Calculated properties

Q: What does ωB97M(2)//PBE0-D3(BJ) give for the gas-phase reaction V(iBu)4 → VH(iBu)3 + Me2C=CH2 (remark: not checked against measurements)?
A: The 298 K reaction enthalpy is 103.7 kJ/mol.

Q: What does rev-vdW-DF2//r2SCAN+rVV10 give for an inhibitor layer of aniline (bound by aniline + OH* → C6H6N* + H2O) on amorphous TiO2 film surface with an areal OH density of 4.1/nm² (1.46 nm² periodic slab model) (remark: r2SCAN+rVV10 missed its lab check on layers' densities and losses; one patch of a glass that a learned potential made; the full layer is unfavourable at 200 °C and 100 Pa)?
A: The saturation coverage θ_sat (filled until no sites remain or further molecules gain over 0.5 eV less than the first) is 3.4 molecules per nm².

Task: estimate the HSE06 result for N in place of O with additional F near the interface of amorphous SiO2 atop amorphous InGaZnO4 in model 2 (6.4 Å into the a-InGaZnO4 from interface 1) (remark: one site in one model).
Answer: integrated spin density in charge state +2 0.00 Bohr magnetons

Task: estimate the RPBE on rescaled r2SCAN geometries result for a free-standing 0.78 nm thick (111) film of RuAl (Pm-3m) (9 atomic layers, both faces Al-terminated, with 6.5 H atoms/nm² adsorbed in an ordered layer on the top face) (remark: not checked against measurements).
Answer: adsorption energy per H atom relative to ½ H2 (negative = bound, no ZPE) -0.71 eV

Task: estimate the r2SCAN-D4//ωB97X-D3(BJ) result for the gas-phase dissociative electron attachment e⁻ + Ru(CO)3(PH3) → Ru(CO)2(PH3)⁻ + CO (remark: not checked against measurements).
Answer: thermodynamic threshold (T = 0 K) 0.57 eV

Task: estimate the dielectric-dependent range-separated hybrid r2SCAN result for C_S in free-standing monolayer 2H-WS2 (remark: such values missed their lab check).
Answer: (0/-) level relative to the valence band maximum 1.67 eV, (0/-) level's depth below the conduction band minimum 1.25 eV and vacuum-aligned ε(0/-1) -4.76 eV

Task: estimate the r2SCAN+rVV10 result for the reaction Ni(PF3)2* → Ni(PF3)2(g) at the added Ni atom (originally bonded to 3 Ni) on Ni(111) with an adatom (1.30 nm² cell) (remark: not checked against measurements; a state may be metastable).
Answer: desorption energy (E_des) of the etch product 3.31 eV

Task: estimate the rev-vdW-DF2 result for SiH3I adsorbed on the Si-terminated C54-TiSi2(111) surface precovered with 15.4 Si atoms/nm² (periodic surface cell of 1.36 square nanometres) (remark: the layer is metastable).
Answer: net atoms-in-molecules (AIM) charge of the adsorbate 0.00 e, work function shift upon adsorption -0.14 eV and highest harmonic wavenumber of the adsorbate 2189 cm⁻¹

Task: estimate the optB88-vdW//rev-vdW-DF2 result for the Ti(CH3NCH2)(N(CH3)2)Cl2 fragment on N–Ti-terminated TiN (100) (remark: the same calculation in rev-vdW-DF2 missed its lab check).
Answer: reaction energy of formation from solid titanium and the gases CH4, NH3, HCl and H2 -3.01 eV

Q: What does scalar-relativistic LDA give for an isolated pair of neutral Cl and W atoms (lowest electronic state found, relative to the separate atoms) (remark: not checked against measurements; lacks spin-orbit coupling, which matters here)?
A: The interaction energy ΔE_int at 1.6 Å is 3.693 eV, the interaction energy ΔE_int at 1.8 Å is -2.162 eV and the interaction energy ΔE_int at 2 Å is -4.311 eV.

Task: estimate the HSE06 on r2SCAN geometries result for a Ga atom (bonded to 4 O at 1.83 to 1.90 Å) (the higher in coupling of 2 such) in underdense amorphous InGaZnO4 of density 4.75 g/cm³ (defect-free, melt-quenched sample 3) (remark: such values missed their lab check; a learned potential made the glass; the sign means little, as η is near 1).
Answer: ⁷¹Ga quadrupole coupling constant (C_Q) -18.3 MHz

Task: estimate the B3LYP-D4/C-PCM with 12 explicit outer waters result for [Ru(OH)2(H2O)4]+ (solvent: water) (spin-1/2 octahedral complex).
Answer: average Ru–O distance to the hydroxo ligands 1.989 Å, Ru–water bond distance (avg.) 2.108 Å, mean number of hydrogen bonds accepted from the solute by outer-shell water molecules 9 and avg. no. of H-bonds accepted from outer H₂O 5

Task: estimate the PBE0-D3(BJ)/SMD//B3LYP-D4 result for the aqueous cleavage of the Zn-O bond of Zn(OH)(H2O)2-OZn(OH)(H2O)2 (a cluster model of an oxide of In, Ga, Zn or Sn, such as IGZO or ITO) by HF with H3O⁺ (with 3 extra waters treated explicitly, 1 mol L⁻¹ preassembled etchant, metal first coordinates the incoming group) (remark: this method missed its lab check; the metal has fewer neighbors than in many solids, so may react far more easily than its film; the metal may hold too few waters; ωB97M-V's barriers on metals are below measured ones; forms with a further bridge, which can be much lower, were left out).
Answer: largest free energy barrier at 25 °C measured from the reactants or any preceding minimum 30.2 kJ/mol and log10 of the Eyring rate constant per bond (s⁻¹) at 25 °C and 1 M preassociated etchant 7.5

Task: estimate the harmonic transition-state theory on optB88-vdW//rev-vdW-DF2 result for the loss of one H atom from adsorbed CH3NH2 to the Al/Co-terminated CoAl(110) surface, leaving CH3NH* and H* (remark: the same calculation in rev-vdW-DF2 missed its lab check on barriers).
Answer: 200 °C forward rate constant, log10(k/s⁻¹) 4.6, 300 °C forward rate constant, log10(k/s⁻¹) 6.0, 400 °C forward rate constant, log10(k/s⁻¹) 7.1, log10 of the reverse reaction rate per site in s⁻¹ at unit coverages and 300 °C 1.6 and log10 of the reactive sticking coefficient at 300 °C -1.9

Task: estimate the r2SCAN with half a core hole result for an O atom (neighbours Ga at 1.86 Å (which has 3 O), Ga at 1.89 Å (5 O), Zn at 1.93 Å (4 O); 2.48 Å from the defect) at an O vacancy (charge 0; the missing O was bonded to 2 Ga and 1 Zn; nearest metals Ga at 1.5 Å, Ga at 1.6 Å, Zn at 2.1 Å, Zn at 3.4 Å and Ga at 3.5 Å) in amorphous In-Ga-Zn-O (In:Ga:Zn = 1:2:1) (remark: such values missed their lab check; a learned potential made the glass).
Answer: change in oxygen K-edge X-ray absorption onset energy from that of the same atom without the defect -0.58 eV and O K-edge NEXAFS centroid shift referenced to the same atom without the defect -0.13 eV

Task: estimate the PBE0-D3(BJ)//ωB97X-D3(BJ) result for the gas-phase dissociative electron attachment e⁻ + Hf(NMe2)3(OEt) → Hf(NMe2)2(OEt) + NMe2⁻ (remark: not checked against measurements).
Answer: thermodynamic threshold (T = 0 K) 3.51 eV

Task: estimate the r²SCAN result for a vacancy of O in rhombohedral LaAlO3 (R-3c) (charge +2, atom: Al with 5 O at 1.77 to 1.86 Å, 2.1 Å from the defect).
Answer: ground-state Bader charge of Al 2.48 e and change in Al Bader charge relative to the perfect crystal -0.04 e

Q: What does r2SCAN ΔSCF on r2SCAN+rVV10 geometries give for a surface Mo atom (bonded to 2 O and 10 Mo, and to O of the adsorbate; 1.1 Å below the adsorbate-free surface's top heavy atom) beside the adsorbed product of the step H2O → OH* + H* (H2O dissociates at a bond to H) on Mo(110), with half a layer of O in threefold hollows (2×1) (coverage 0.89 per nm²) (remark: the product may have lower forms)?
A: The binding energy of the Mo 3d5/2 photoemission line (zero at the Fermi level, calibrated using one measured line) is 228.40 eV, the Mo 3d5/2 binding energy shift relative to the substrate peak is 0.50 eV, the Mo 3d5/2 CLS in the initial-state approximation, relative to the substrate peak is 0.64 eV and the Mo 3d5/2 core-level shift from the substrate line (final-state part only) is -0.14 eV.

Task: estimate the r2SCAN on HSE06 geometries result for a C substitutional on O adjacent to interstitial H (C_O–H_i) in HZO (Pc, No. 7) (polar orthorhombic phase, Hf and Zr in alternate (001) planes, charge 0, spin 1/2, on the O site with 2 Hf and 1 Zr at a mean 2.11 Å, about C1 symmetry, nucleus: O with 2 Zr at 2.03 to 2.14 Å and 1 Hf at 2.18 Å, 2.76 Å from the atom with the most spin) (remark: this charge is never the stable one).
Answer: nuclear quadrupole coupling constant of ¹⁷O 1.24 MHz and local spin population from Voronoi analysis 0.045 electrons

Q: What does r2SCAN+rVV10 give for Ge:Hf0.5Zr0.5O2 in the antipolar Pbca phase, 6.25 cation% Ge (Hf15Zr15Ge2O64 SQS supercell, one configuration, matched to the polar phase's (001) plane at 0% biaxial strain, own lowest-energy orientation) (remark: not checked against measurements)?
A: The energy relative to the polar orthorhombic Pca2_1 film is 15.9 meV per formula unit.

Task: estimate the PBEsol result for [1-100]-tilt (11-25) symmetric grain boundary in hexagonal close-packed hafnium (remark: the same calculation in r2SCAN missed its lab check; a lower structure may exist; may depend on the cell's size).
Answer: interfacial energy of the grain boundary 0.851 J/m²

Q: What does r2SCAN-D4//PBE0-D3(BJ) give for the gas-phase reaction Zr(OtBu)4 + HF → ZrF(OtBu)3 + tBuOH (remark: not checked against measurements; the saddle lies below the separated products; the reactants first form a complex; the barrier from the reactants' complex may be much higher)?
A: The single-step enthalpy barrier at 298 K from separated reactants is -57.6 kJ/mol.

Q: What does r2SCAN with semicore states give for a Zn atom (bonded to 5 O at 1.92 to 2.21 Å) in amorphous In-Ga-Zn-O (In:Ga:Zn = 3:1:2) (defect-free, melt-quenched sample 1) (remark: such values missed their lab check; a learned potential made the glass)?
A: The C_Q(⁶⁷Zn) is 27.4 MHz.

Q: What does r²SCAN give for interstitial As (As_i) in silicon (spin magnetic moments of 0 and 1 μB in charge states +3 and +2, respectively) (remark: the same atoms are lower as another defect; it has rearranged away from the named sites; one charge is never the lowest (negative U))?
A: The configuration coordinate displacement ΔQ for the +3/+2 transition is 6.10 amu^½ Å and the maximum atomic displacement between charge states +3 and +2 is 0.71 Å.

Q: What does r2SCAN with semicore states give for an In atom (bonded to 5 O at 2.06 to 2.31 Å) in amorphous In-Ga-Zn-O (In:Ga:Zn = 2:2:1) (defect-free, melt-quenched sample 1) (remark: such values missed their lab check, which had only other elements; a learned potential made the glass; the sign means little, as η is near 1)?
A: The C_Q(¹¹⁵In) is 103 MHz.

Q: What does ωB97M-V/C-PCM//B3LYP-D4 give for the aqueous cleavage of the Si-O bond of Si(OH)3-OSiH3 (a cluster model of SiO2) by acid hydrolysis with H3O⁺ (1 further explicit water, etchant at 1 mol/L, associative path) (remark: this method missed its lab check; in ωB97M-V/SMD it lies below a neighboring minimum, so is no barrier from that side; with so few waters the separated reactants lie too high, so the etchant seems too reactive)?
A: The ΔG_TS1 referenced to the separate reactants (Si–O bond making and H transfer, T = 25 °C) is 66.3 kJ/mol and the G(TS2) − G(separated reactants) for Si–O bond breaking with H transfer at 25 °C is 65.8 kJ/mol.

Task: estimate the ωB97M-V//ωB97X-D3(BJ) result for the gas-phase dissociative electron attachment e⁻ + Zr(MeCp)2Me(OMe) → Zr(MeCp)Me(OMe) + MeCp⁻ (remark: not checked against measurements).
Answer: thermodynamic threshold (T = 0 K) 2.35 eV

Q: What does ωB97M-V//ωB97X-D3(BJ) give for dissociative ionization of gaseous NiPr into (CH3)2CN + H⁺ + 2 e⁻ by electron impact (parent molecule: isopropylnitrene) (remark: not checked against measurements)?
A: The thermodynamic threshold (T = 0 K) is 14.60 eV.

Q: What does PBE0-D3(BJ)//ωB97X-D3(BJ) give for the gas-phase dissociative ionization e⁻ + Cu(OMe)2 → Cu(OMe)⁺ + OCH3 + 2 e⁻ (remark: not checked against measurements)?
A: The thermodynamic threshold (T = 0 K) is 10.82 eV.

Q: What does r2SCAN+rVV10 give for β-phase Si3N4(0001) with 6.0 NH2 and 6.0 NH per square nanometre and GeH4 adsorbed on it (undissociated, 0.67 molecules/nm²)?
A: The E_def,surf is 0.01 eV, the adsorbate deformation energy is 0.00 eV, the interaction energy of the deformed adsorbate and surface is -0.24 eV, the nonlocal dispersion contribution to the adsorption energy is -0.15 eV, the ΔZPE_ads is 0.03 eV and the highest harmonic vibrational frequency of the adsorbate is 2198 cm⁻¹.

Task: estimate the r2SCAN+rVV10 result for atomic H on bare m-ZrO2 (-111) (areal density of adsorbates: 0.75 nm⁻²) (remark: a self-trapped state could be lower; the gap nearly closes, so it's sensitive to the cell and method).
Answer: shortest bond length between an H atom of the adsorbate and an O atom of the surface 0.96 Å

Task: estimate the PBEsol result for a SrTiO3–CaHfO3 perovskite superlattice with (111) orientation (2 and 2 cation planes in turn, stress-free, space group R3, pseudocubic axes a ≤ b ≤ c) (remark: not checked against measurements).
Answer: cell parameter a 3.958 Å, b-axis lattice constant 3.958 Å, lattice constant c 3.958 Å, V/Z 62.00 Å³, average cation–anion–cation bond angle between linked octahedra 156.7 deg and maximum deviation of the cell angles from 90° 0.7 deg